Calculated properties

With r²SCAN+rVV10, we obtain for RhCsS2 [R3m] (remark: doubtful: it includes the strain energy of another functional's geometry) a formation energy from the elements of -0.9 eV per atom.
With r2SCAN, we obtain for InBiCl6 [R-3] a formation energy from the elements of -1.2 eV per atom.
Calculations on InKCl3 [R3] with PBEsol yield a formation energy from the elements of -1.5 eV per atom.
Calculations on Cd2ZnBe2SSe4 [Cm] (P1 order with 50% unlike pairs) with PBEsol yield a formation energy from the elements of -0.6 eV per atom.
With r2SCAN, we obtain for ZnAg2SiSSe3 [Cm] (Cm order with 50% unlike pairs) a formation energy from the elements of -0.5 eV per atom.
With optB86b-vdW, we obtain for FeZr2Si3 [P6_3/mmc] (remark: doubtful: it includes the strain energy of another functional's geometry) a formation energy from the elements of -0.7 eV per atom.
Calculations on ordered Zn0.5Hg0.5SiP2 [I-4] with PBEsol yield a formation energy from the elements of -0.2 eV per atom.
With PET-OMat-S (machine-learned potential), we obtain for HgGe2SnSe4 [Cmmm] a formation energy from the elements of -0.2 eV per atom.